Relaxed structures from a DFT study of the step HfCl4 → HfCl3* + Cl* on bare anatase TiO2(101)

They can include metastable forms, forms that only their symmetry keeps from distorting, and reference structures, such as a clean host or a free molecule. Many lattices were held, and may come from another functional. Learned potentials proposed many of the starting structures, and made any amorphous part.

A slab (4 Cl, 1 Hf, 96 O and 48 Ti atoms), relaxed in r2SCAN+rVV10 with the first 36 atoms held:
149
Lattice="11.3252 0 0 0 10.2475 0 0 0 26" pbc="T T F"
O 3.773 1.525 4.75
O 7.548 1.525 4.75
O 11.323 1.525 4.75
O 1.885 6.649 4.75
O 5.661 6.649 4.75
O 9.436 6.649 4.75
O 1.886 3.627 5.41
O 5.661 3.627 5.41
O 9.436 3.627 5.41
O 3.773 8.751 5.41
O 7.548 8.751 5.41
O 11.323 8.751 5.41
Ti 3.774 3.12 5.628
Ti 7.549 3.12 5.628
Ti 11.324 3.12 5.628
Ti 1.886 8.243 5.628
Ti 5.661 8.243 5.628
Ti 9.436 8.243 5.628
Ti 3.773 0.345 6.158
Ti 7.548 0.345 6.158
Ti 11.323 0.345 6.158
O 3.773 5.083 6.152
O 7.548 5.083 6.152
O 11.323 5.083 6.152
Ti 1.885 5.469 6.158
Ti 5.66 5.469 6.158
Ti 9.435 5.469 6.158
O 1.886 10.207 6.152
O 5.661 10.207 6.152
O 9.436 10.207 6.152
O 3.773 2.171 7.128
O 7.549 2.171 7.128
O 11.324 2.171 7.128
O 1.886 7.295 7.128
O 5.661 7.295 7.128
O 9.436 7.295 7.128
O 1.885 5.048 8.198
O 5.662 5.046 8.199
O 9.435 5.043 8.204
O 0 10.158 8.212
O 3.772 10.158 8.213
O 7.549 10.162 8.203
Ti 3.776 1.638 9.063
Ti -0.001 1.66 9.073
Ti 7.544 1.671 9.071
O 1.887 2.065 9.122
O 5.66 2.068 9.121
O 9.436 2.064 9.123
Ti 1.886 6.811 9.059
Ti 5.66 6.801 9.067
Ti 9.439 6.794 9.059
O 3.772 7.199 9.124
O 7.552 7.197 9.122
O 11.323 7.199 9.123
O 3.773 3.568 9.682
O 7.549 3.564 9.684
O 11.324 3.563 9.677
Ti 1.893 3.94 9.723
Ti 5.652 3.949 9.734
Ti 9.438 3.934 9.747
O 1.883 8.688 9.714
O 5.663 8.688 9.707
O 9.438 8.689 9.707
Ti 7.551 9.076 9.746
Ti 3.775 9.061 9.807
Ti 11.32 9.077 9.771
O 3.778 0.611 10.599
O 7.549 0.612 10.595
O 11.319 0.61 10.604
O 1.888 5.75 10.59
O 5.654 5.745 10.59
O 9.446 5.736 10.593
O 9.443 3.531 11.713
O 1.865 3.557 11.684
O 5.671 3.553 11.692
O 7.552 8.659 11.719
O -0.001 8.651 11.756
O 3.771 8.653 11.753
Ti 5.658 5.346 12.543
Ti 9.445 5.337 12.513
Ti 1.888 5.378 12.505
Ti 3.781 0.142 12.56
Ti 7.538 0.202 12.563
Ti 11.321 0.184 12.583
O 1.885 0.581 12.603
O 5.662 0.568 12.619
O 9.436 0.584 12.617
O -0.001 5.73 12.629
O 3.772 5.728 12.631
O 7.555 5.726 12.602
O 3.778 2.096 13.101
O 0 2.072 13.214
O 7.541 2.077 13.169
Ti 1.905 2.457 13.168
Ti 5.645 2.482 13.206
O 5.666 7.206 13.214
O 9.44 7.201 13.219
Ti 7.553 7.604 13.242
Ti 9.435 2.447 13.259
O 1.879 7.201 13.252
Ti 11.317 7.613 13.32
Ti 3.779 7.569 13.427
O 5.667 4.243 14.075
O 9.44 4.247 14.072
O 1.896 4.252 14.058
O 3.763 9.395 14.138
O 7.565 9.372 14.111
O 11.32 9.388 14.139
O 1.999 2.032 15.118
O 5.601 2.008 15.147
O 9.365 2.014 15.22
O 7.545 7.151 15.194
O 3.797 7.155 15.282
O 11.291 7.185 15.299
Ti 9.434 3.91 15.99
Ti 1.909 3.967 15.951
O 0.009 4.286 16.032
Ti 5.651 3.873 16.089
O 3.766 4.248 16.121
O 7.557 4.228 16.106
Ti 7.506 8.953 16.128
Ti 0.008 8.927 16.205
Ti 3.791 8.857 16.159
O 5.658 9.333 16.174
O 1.866 9.383 16.155
O 9.469 9.441 16.197
Ti 1.984 1.036 16.568
Ti 5.61 1.101 16.666
Ti 7.544 6.194 16.699
O 7.498 0.598 16.846
Ti 9.312 1.011 16.771
O 1.874 5.719 16.797
O 9.42 5.698 16.848
O 3.775 0.581 16.913
O 5.693 5.692 16.869
Ti 11.317 6.17 16.856
O 0.083 0.744 17.034
Ti 3.783 6.094 17.15
O 1.724 2.69 17.516
O 5.668 2.694 17.51
O 9.647 2.805 17.517
O 7.566 7.81 17.547
O 0.007 7.828 17.643
O 3.754 7.85 17.649
Hf 0.037 2.378 18.596
Cl 9.541 0.638 19.234
Cl 11.311 4.768 19.191
Cl 3.729 5.199 19.18
Cl 1.163 1.589 20.484

A slab (4 Cl, 1 Hf, 96 O and 48 Ti atoms), relaxed in rev-vdW-DF2 with the first 36 atoms held:
149
Lattice="11.3252 0 0 0 10.2475 0 0 0 26" pbc="T T F"
O 3.773 1.525 4.75
O 7.548 1.525 4.75
O 11.323 1.525 4.75
O 1.885 6.649 4.75
O 5.661 6.649 4.75
O 9.436 6.649 4.75
O 1.886 3.627 5.41
O 5.661 3.627 5.41
O 9.436 3.627 5.41
O 3.773 8.751 5.41
O 7.548 8.751 5.41
O 11.323 8.751 5.41
Ti 3.774 3.12 5.628
Ti 7.549 3.12 5.628
Ti 11.324 3.12 5.628
Ti 1.886 8.243 5.628
Ti 5.661 8.243 5.628
Ti 9.436 8.243 5.628
Ti 3.773 0.345 6.158
Ti 7.548 0.345 6.158
Ti 11.323 0.345 6.158
O 3.773 5.083 6.152
O 7.548 5.083 6.152
O 11.323 5.083 6.152
Ti 1.885 5.469 6.158
Ti 5.66 5.469 6.158
Ti 9.435 5.469 6.158
O 1.886 10.207 6.152
O 5.661 10.207 6.152
O 9.436 10.207 6.152
O 3.773 2.171 7.128
O 7.549 2.171 7.128
O 11.324 2.171 7.128
O 1.886 7.295 7.128
O 5.661 7.295 7.128
O 9.436 7.295 7.128
O 1.885 5.041 8.218
O 5.662 5.039 8.219
O 9.435 5.035 8.224
O 0 10.15 8.233
O 3.772 10.149 8.236
O 7.549 10.154 8.224
Ti 3.776 1.63 9.08
Ti -0.001 1.654 9.091
Ti 7.544 1.665 9.089
O 1.887 2.067 9.127
O 5.659 2.068 9.126
O 9.436 2.065 9.127
Ti 1.886 6.805 9.076
Ti 5.66 6.795 9.085
Ti 9.438 6.788 9.076
O 3.772 7.201 9.128
O 7.552 7.198 9.125
O 11.323 7.2 9.126
O 3.772 3.568 9.729
O 7.548 3.563 9.73
O 11.323 3.563 9.724
Ti 1.893 3.944 9.759
Ti 9.438 3.938 9.783
Ti 5.652 3.952 9.77
O 1.882 8.687 9.762
O 5.664 8.688 9.755
O 9.438 8.687 9.755
Ti 3.775 9.063 9.849
Ti 7.551 9.079 9.783
Ti 11.321 9.08 9.806
O 3.777 0.62 10.636
O 7.548 0.621 10.63
O 11.32 0.618 10.639
O 9.446 5.745 10.628
O 1.888 5.758 10.624
O 5.654 5.754 10.624
O 5.672 3.55 11.745
O 1.865 3.555 11.737
O 9.441 3.527 11.766
O 0 8.647 11.809
O 3.77 8.649 11.807
O 7.553 8.656 11.773
Ti 3.78 0.138 12.612
Ti 7.538 0.204 12.614
Ti 11.321 0.184 12.634
O 1.884 0.584 12.647
Ti 5.658 5.347 12.593
Ti 9.444 5.336 12.562
Ti 1.889 5.379 12.553
O 7.555 5.73 12.643
O 5.661 0.572 12.661
O 9.437 0.59 12.657
O 0 5.735 12.668
O 3.772 5.737 12.671
O 3.777 2.101 13.18
Ti 1.905 2.468 13.237
O 0 2.076 13.293
O 7.541 2.081 13.252
Ti 5.645 2.492 13.276
Ti 9.436 2.457 13.329
O 1.879 7.204 13.335
O 5.667 7.21 13.297
O 9.441 7.203 13.302
Ti 7.554 7.614 13.313
Ti 11.317 7.623 13.389
Ti 3.779 7.576 13.51
O 1.9 4.265 14.126
O 5.662 4.256 14.142
O 9.444 4.26 14.139
O 3.765 9.406 14.208
O 7.566 9.385 14.179
O 11.317 9.399 14.205
O 1.996 2.037 15.205
O 5.597 2.013 15.235
O 9.37 2.018 15.307
O 7.548 7.155 15.282
O 3.795 7.156 15.372
O 11.292 7.187 15.389
Ti 1.905 3.974 16.031
Ti 9.435 3.914 16.071
O 0.01 4.302 16.101
Ti 5.653 3.881 16.173
O 7.557 4.237 16.171
O 3.766 4.261 16.206
Ti 3.789 8.857 16.246
Ti 7.508 8.963 16.212
O 5.656 9.34 16.248
O 1.867 9.389 16.227
Ti 0.008 8.931 16.29
O 9.469 9.447 16.274
Ti 1.982 1.046 16.667
Ti 5.61 1.112 16.765
Ti 7.547 6.206 16.801
Ti 9.321 1.021 16.871
O 1.873 5.72 16.922
O 3.773 0.588 17.029
O 7.499 0.608 16.95
O 5.696 5.697 16.988
O 9.419 5.698 16.969
Ti 11.316 6.18 16.961
O 0.083 0.741 17.145
Ti 3.784 6.094 17.276
O 1.72 2.707 17.62
O 5.673 2.712 17.612
O 9.656 2.821 17.616
O 0.008 7.844 17.749
O 7.567 7.829 17.651
O 3.754 7.861 17.758
Hf 0.04 2.382 18.722
Cl 9.526 0.654 19.347
Cl 11.305 4.771 19.318
Cl 3.733 5.194 19.306
Cl 1.168 1.579 20.612

A slab (4 Cl, 1 Hf, 96 O and 48 Ti atoms), relaxed in PBEsol with the first 36 atoms held:
149
Lattice="11.3252 0 0 0 10.2475 0 0 0 26" pbc="T T F"
O 3.773 1.525 4.75
O 7.548 1.525 4.75
O 11.323 1.525 4.75
O 1.885 6.649 4.75
O 5.661 6.649 4.75
O 9.436 6.649 4.75
O 1.886 3.627 5.41
O 5.661 3.627 5.41
O 9.436 3.627 5.41
O 3.773 8.751 5.41
O 7.548 8.751 5.41
O 11.323 8.751 5.41
Ti 3.774 3.12 5.628
Ti 7.549 3.12 5.628
Ti 11.324 3.12 5.628
Ti 1.886 8.243 5.628
Ti 5.661 8.243 5.628
Ti 9.436 8.243 5.628
Ti 3.773 0.345 6.158
Ti 7.548 0.345 6.158
Ti 11.323 0.345 6.158
O 3.773 5.083 6.152
O 7.548 5.083 6.152
O 11.323 5.083 6.152
Ti 1.885 5.469 6.158
Ti 5.66 5.469 6.158
Ti 9.435 5.469 6.158
O 1.886 10.207 6.152
O 5.661 10.207 6.152
O 9.436 10.207 6.152
O 3.773 2.171 7.128
O 7.549 2.171 7.128
O 11.324 2.171 7.128
O 1.886 7.295 7.128
O 5.661 7.295 7.128
O 9.436 7.295 7.128
O 1.884 5.059 8.201
O 5.662 5.057 8.2
O 9.435 5.053 8.207
O 0 10.168 8.214
O 3.771 10.168 8.217
O 7.549 10.172 8.204
Ti -0.001 1.674 9.075
Ti 3.775 1.651 9.065
Ti 7.544 1.685 9.073
O 1.887 2.08 9.12
O 5.659 2.082 9.118
O 9.436 2.079 9.12
Ti 1.886 6.823 9.062
Ti 5.66 6.814 9.071
Ti 9.438 6.806 9.061
O 3.772 7.214 9.121
O 7.552 7.211 9.119
O 11.322 7.214 9.12
O 3.772 3.578 9.684
O 7.548 3.574 9.687
O 11.323 3.572 9.682
Ti 9.438 3.947 9.749
Ti 1.893 3.954 9.724
Ti 5.651 3.962 9.732
O 1.882 8.698 9.716
O 5.663 8.699 9.709
O 9.438 8.699 9.708
Ti 7.551 9.089 9.742
Ti 3.775 9.075 9.806
Ti 11.32 9.091 9.766
O 3.776 0.626 10.599
O 7.549 0.625 10.594
O 11.319 0.622 10.603
O 9.446 5.748 10.593
O 1.889 5.762 10.59
O 5.654 5.758 10.589
O 9.44 3.549 11.719
O 1.867 3.576 11.689
O 5.67 3.572 11.693
O 7.552 8.679 11.719
O -0.001 8.67 11.756
O 3.771 8.674 11.754
Ti 1.888 5.396 12.511
Ti 5.658 5.364 12.547
Ti 9.445 5.354 12.516
Ti 3.779 0.161 12.561
Ti 7.539 0.223 12.565
Ti 11.321 0.203 12.585
O 1.884 0.602 12.603
O 5.661 0.59 12.617
O 9.437 0.606 12.616
O 7.555 5.746 12.6
O 0 5.752 12.626
O 3.771 5.751 12.63
O 3.777 2.113 13.109
O 0 2.089 13.219
O 7.541 2.094 13.174
Ti 1.904 2.477 13.171
Ti 5.645 2.501 13.202
O 5.666 7.223 13.216
O 9.44 7.219 13.222
Ti 7.553 7.624 13.236
Ti 9.437 2.467 13.265
O 1.879 7.219 13.254
Ti 11.317 7.633 13.314
Ti 3.778 7.59 13.428
O 1.895 4.273 14.063
O 5.666 4.262 14.073
O 9.446 4.269 14.074
O 3.762 9.417 14.137
O 7.566 9.393 14.109
O 11.319 9.407 14.137
O 5.603 2.037 15.146
O 1.993 2.062 15.125
O 9.364 2.043 15.227
O 7.542 7.182 15.19
O 3.796 7.184 15.282
O 11.296 7.21 15.299
Ti 9.427 3.938 15.994
Ti 1.907 3.99 15.96
O 0.012 4.306 16.04
Ti 5.649 3.896 16.092
O 3.767 4.276 16.124
O 7.554 4.255 16.107
Ti 7.507 8.98 16.129
Ti 0.009 8.941 16.2
Ti 3.789 8.891 16.158
O 1.862 9.411 16.163
O 5.66 9.36 16.176
O 9.473 9.469 16.202
Ti 1.98 1.066 16.573
Ti 5.611 1.125 16.659
Ti 7.542 6.222 16.689
Ti 9.314 1.034 16.777
O 1.876 5.743 16.805
O 9.419 5.726 16.843
O 3.776 0.607 16.909
O 7.499 0.622 16.85
O 5.694 5.718 16.869
Ti 11.319 6.19 16.858
O 0.086 0.78 17.044
Ti 3.787 6.127 17.14
O 1.739 2.712 17.532
O 5.666 2.716 17.509
O 9.635 2.84 17.522
O 7.566 7.835 17.544
O 0.005 7.848 17.642
O 3.756 7.883 17.645
Hf 0.028 2.416 18.583
Cl 9.543 0.677 19.219
Cl 11.311 4.812 19.157
Cl 3.741 5.265 19.176
Cl 1.049 1.732 20.561
